Calculated properties

At the HSE06 level, Nb2ReS3Se3 (space group Cm, No. 8) shows a N(E) within ~0.2 eV of E_F of 0.290 states/eV per atom. At the vdW-DF-cx level, Cs2AgCuBr6 (space group I4/mmm, No. 139) (+1% biaxial strain in the (001) plane) shows a strain energy per atom of 1.244 meV per atom and an average in-plane stress (σ_xx + σ_yy)/2 (tensile > 0) of 0.643 GPa. According to r²SCAN+D3(BJ), C5H5NTe3 (space group P-1, No. 2) (+2.4% biaxial strain in the (001) plane, other dimensions held) has a computed minimum vertical band gap of 0.599 eV. At the PBEsol level, a sheet of BiSb3SeTe5 (+1% uniaxial strain in its plane, at right angles to a shortest lattice vector) shows a CBM effective mass of 0.09 m0.